Computed values

NdRuSi (space group P4/nmm, tetragonal) by r²SCAN → Im ε_inter at ħω = 0.5 eV 50, Im ε_inter at ħω = 0.75 eV 22, Im ε_inter at ħω = 1 eV 19, Im ε_inter at ħω = 1.25 eV 18, Im ε_inter at ħω = 1.5 eV 14, Im ε_inter at ħω = 2 eV 14
Ag2SiSe3 (space group P21/c) by r²SCAN → conduction-band density-of-states effective mass 0.18 m_0, CB effective density of states at 300 K 1.9e+18 per cm³, spacing of the two lowest CBs 1.25 eV, effective mass of holes 1.3 m_0, mh* (DOS) 2.3 m_0, 300 K effective density of valence-band states NV 8.7e+19 per cm³
TbCoSi2 (space group Cmcm) by r²SCAN → R(450 nm) 40 %, R(550 nm) 40 %, R(633 nm) 43 %, R(650 nm) 45 %
Ta₄NiB (space group P4/mcc, tetragonal) by r²SCAN → Im ε_inter at ħω = 3 eV 19, Im ε_inter at ħω = 5 eV 12
HfNi₂Ga₅ (space group I4/mmm, tetragonal) by r²SCAN → electron occupation of the 5d subshell per hafnium atom 3.4, mean energy of the filled hafnium 5d states measured from the Fermi level -2.88 eV, electron occupation of the 3d subshell per nickel atom 8.9, mean energy of the filled nickel 3d states measured from the Fermi level -2.24 eV, electron occupation of the 4s subshell per gallium atom 1.0, mean energy of the filled gallium 4s states measured from the Fermi level -7.23 eV
Mg₂CrH₆ (space group Fm-3m, cubic) by r²SCAN → optical absorption per unit volume of a small spherical particle in water between 400 and 700 nm 1.9 μm²/μm³, optical absorption per unit volume of a small spherical particle in water between 700 and 1350 nm 32 μm²/μm³
Hf₆NiBi₂ (space group P-62m, hexagonal) by r²SCAN → Im ε_inter at ħω = 0.5 eV 22, Im ε_inter at ħω = 0.75 eV 34, Im ε_inter at ħω = 1 eV 29, Im ε_inter at ħω = 1.25 eV 29, Im ε_inter at ħω = 1.5 eV 27, Im ε_inter at ħω = 2 eV 18
CsCuZnTe₂ (space group Cmme, orthorhombic) by r²SCAN+rVV10 → shortest Cu–Te bond length 2.43 Å, shortest Zn–Te bond length 2.68 Å, shortest Cs–Te bond length 3.90 Å
Cs2CrPu2S6 (space group C2/m) by r²SCAN+rVV10 → shortest Cr–S bond length 2.48 Å, shortest Pu–S bond length 2.71 Å, shortest Cs–S bond length 3.44 Å
TaCuAu2 (space group P4/mmm) by r²SCAN → shortest Cu–Au bond length 2.69 Å, shortest Ta–Au bond length 2.87 Å
MgCoRh₂C (space group P4/mmm, tetragonal) by r²SCAN → ρ × λ (worst axis) 30.2 ×10⁻¹⁶ Ω m²
NbCo₄In (space group F-43m, cubic) by r²SCAN → shortest Co–Co distance 2.40 Å, shortest Nb–Co bond length 2.83 Å, shortest Co–In bond length 2.84 Å